Calculated properties

Ba2MnScTe5 (barium manganese scandium telluride) (space group Cmc21, #36) by r2SCAN+rVV10 → DOS(EF) 0.27 per eV per atom
CrFe8 (space group I4/mmm) by r²SCAN → DOS(EF) 0.38 per eV per atom
intermetallic Cu4Au3Ga4 (space group P1, #1) by r²SCAN → DOS(EF) 0.27 per eV per atom
intermetallic Mg13Ga2 (space group P-1, #2) by r²SCAN → DOS(EF) 0.36 per eV per atom
NiCrTe3 (space group R-3) by r²SCAN → DOS(EF) 0.33 per eV per atom
intermetallic Sc3Cu2 (space group P4/mbm, #127) by r²SCAN → DOS(EF) 0.98 per eV per atom
intermetallic Ti4Ta2Nb2W (space group P-1, #2) by r²SCAN → DOS(EF) 1.36 per eV per atom
Ca4La2As3O2 (space group I4/mmm, #139) by r²SCAN → DOS(EF) 0.29 per eV per atom
intermetallic NbFe4Al (space group F-43m, #216) by r²SCAN → DOS(EF) 0.49 per eV per atom
Ni4CuGe (nickel copper germanide) (space group C2/m, #12) by r²SCAN → DOS(EF) 0.77 per eV per atom
LaMg3Pd (space group P21/m) by r²SCAN → DOS(EF) 0.46 per eV per atom
Sc4Ru5In (space group P4/mmm) by r²SCAN → DOS(EF) 0.82 per eV per atom
Nb2CuAs (niobium copper arsenide) (space group P21/m, #11) by r²SCAN → DOS(EF) 0.30 per eV per atom
Pd7SnSe2 (palladium tin selenide) (space group I4/mmm, #139) by r²SCAN → DOS(EF) 0.60 per eV per atom
intermetallic YAg6Sn6 (space group Immm, #71) by r²SCAN → DOS(EF) 0.30 per eV per atom
intermetallic LaCuGaAl2 (space group Imm2, #44) by r²SCAN → DOS(EF) 0.28 per eV per atom
In5Bi2Te (space group Cm) by r2SCAN+rVV10 → DOS(EF) 0.43 per eV per atom
MgZn2-type UNi2 by r²SCAN → DOS(EF) 0.96 per eV per atom
intermetallic Zr5RhCu4 (space group P4/mmm, #123) by r²SCAN → DOS(EF) 0.67 per eV per atom
intermetallic ZrZn (space group Pm-3m, #221) by r²SCAN → DOS(EF) 0.16 per eV per atom
intermetallic MnNi12In3 (space group P4/mmm, #123) by r²SCAN → DOS(EF) 0.63 per eV per atom
FeVTe2 (iron vanadium telluride) (space group Pmna, #53) by r2SCAN+rVV10 → DOS(EF) 0.12 per eV per atom
intermetallic CaBi3 (space group Cmcm, #63) by r2SCAN+rVV10 → DOS(EF) 0.56 per eV per atom
Y2PtZn (space group Amm2) by r²SCAN → DOS(EF) 0.76 per eV per atom